DFT results

PBE predicts that HfZr2TaN4 (space group P3m1) (-0.5% biaxial strain in the (0001) plane) has a strain perpendicular to the (0001) plane of 0.281 %.

PBEsol predicts that Ag5As (space group #155) (biaxially strained by -0.8% in the (0001) plane) has a strain perpendicular to the (0001) plane of 0.873 %.

PBE predicts that Hf3Ti4N7 (space group R-3m) (+0.8% biaxial strain in the (0001) plane) has a strain perpendicular to the (0001) plane of -0.621 %.

PBE gives AuIn (space group #156) (biaxially strained by -1% in the (0001) plane) a strain perpendicular to the (0001) plane of 0.907 %.

PBE gives Cd2GeO6Sn (space group #146) (biaxially strained by +1.6% in the (0001) plane) a strain perpendicular to the (0001) plane of -1.397 %.

PBE+D3(BJ) gives 1T-hafnium diselenide (biaxially strained by +0.8% in the (0001) plane) a strain perpendicular to the (0001) plane of -0.312 %.

PBE gives BiO3Ru (space group #161) (biaxially strained by +0.5% in the (0001) plane) a strain perpendicular to the (0001) plane of -0.662 %.

PBEsol gives silicon-XII (biaxially strained by +0.5% in the (0001) plane) a strain perpendicular to the (0001) plane of -0.295 %.

r²SCAN+D3(BJ) gives MoReS2Se2 (space group #187) (biaxially strained by +0.5% in the (0001) plane) a strain perpendicular to the (0001) plane of -0.432 %.

PBE predicts that 8H-silicon carbide (biaxially strained by +0.75% in the (0001) plane) has a strain perpendicular to the (0001) plane of -0.150 %.

PBE predicts that AlGaInO6Sc (space group #146) (biaxially strained by -1.5% in the (0001) plane) has a strain perpendicular to the (0001) plane of 1.160 %.

r²SCAN+D3(BJ) predicts that phosphorus tribromide (space group #173) (biaxially strained by -1% in the (0001) plane) has a strain perpendicular to the (0001) plane of 1.257 %.

PBE+D3(BJ) predicts that SSe3SnZr (space group #156) (biaxially strained by +1% in the (0001) plane) has a strain perpendicular to the (0001) plane of -0.597 %.

rev-vdW-DF2 gives BiGe2Sb3Te8 (space group #160) (biaxially strained by -1.5% in the (0001) plane) a strain perpendicular to the (0001) plane of 1.670 %.

PBEsol predicts that CdSiAs2 (space group R3m) (+1.2% biaxial strain in the (0001) plane) has a strain perpendicular to the (0001) plane of -0.885 %.

PBE+D3(BJ) gives bismuth telluride chloride (space group #186) (biaxially strained by +2% in the (0001) plane) a strain perpendicular to the (0001) plane of -2.467 %.